DFT results

DFT (r2SCAN) run on MgCu2-type Pd₂Ba finished: formation energy per atom = -0.65 eV atom⁻¹